* gaseous GaH2Br, name: bromodihydridogallium: ωB97M-V//ωB97X-D3(BJ) Ga 4p character of the excess-electron orbital in the relaxed anion 57 %, Ga 4s character of the excess-electron orbital in the relaxed anion 17 %, H 1s character of the excess-electron orbital in the relaxed anion 11 %, Br 4p character of the excess-electron orbital in the relaxed anion 9 %, residual weight of the relaxed anion's extra-electron orbital after projecting out the occupied free-atom shells 6 %, RMS radius of the excess-electron orbital in the relaxed anion 2.0 Å